DFT results

* In<sub>3</sub>GaBi<sub>4</sub> (P-43m, cubic), Sn<sub>Ga</sub>, 1 in 4: HSE06 electronic density of states near the Fermi level (within about 0.4 eV) 0.375 states/eV per atom
* IrRhNiAl<sub>3</sub> (P3m1, trigonal), Vac<sub>Ni</sub>[0], 36-atom cell: LDA electronic density of states near the Fermi level (within about 0.4 eV) 0.442 states/eV per atom